First-principles data

Y8SiBi3Te4 (R-3m), neutral Y vacancy (next to 2 Bi, 1 Si and 3 Te), 32-atom cell; r2SCAN; density of states within about 0.4 eV of the Fermi level: 0.262 states/eV per atom